Task: estimate the transition-state theory on optB88-vdW//r²SCAN+rVV10 result for the reaction [C2H2N3]* + Ru(tmm)(CO)3 → [C2H2N3]Ru(tmm)(CO)2* + CO (Ru(tmm)(CO)3 = tricarbonyl(trimethylenemethane)ruthenium) at a full inhibitor layer of 1,2,4-triazole (bound by triazole + OH* → C2H2N3* + H2O; 3.4 per nm²) on a-SiO2 (4.1 OH/nm²) (surface cell area 1.45 nm², p = 10 Pa) (remark: not checked against measurements; an unconfirmed saddle; one patch of a glass that a learned potential made; the slab has a lower form; with estimated vibrations).
Answer: log10 of the net rate per site in s⁻¹, ignoring competing reactions (150 °C) -14.6, log10 of the net rate per site in s⁻¹, ignoring competing reactions (250 °C) -12.1 and log10 of the net rate per site in s⁻¹, ignoring competing reactions (350 °C) -10.4

Task: estimate the transition-state theory on optB88-vdW//r²SCAN+rVV10 result for the reaction PhSH → SPh* + H* (by S-H scission, opening one of the surface's Si-N bonds; PhSH = benzenethiol) on a-Si3N4 surface bearing 4.3 NH2 groups and 4.3 NH groups per nm² (surface cell area 1.16 nm², p = 10 Pa) (remark: r2SCAN+rVV10 missed its lab check on sticking probabilities; a lower path may exist; its edge-sharing tetrahedra may be unusually reactive; one patch of a glass that a learned potential made; the product can fall back, so it assumes a further step that takes 1 s; the slab has a lower form; with estimated vibrations).
Answer: log10 of the net rate per site in s⁻¹, ignoring competing reactions (150 °C) -5.9, log10 of the net rate per site in s⁻¹, ignoring competing reactions (250 °C) -7.5, log10 of the net rate per site in s⁻¹, ignoring competing reactions (350 °C) -8.5 and log10 of the net rate per site in s⁻¹, ignoring competing reactions (450 °C) -9.3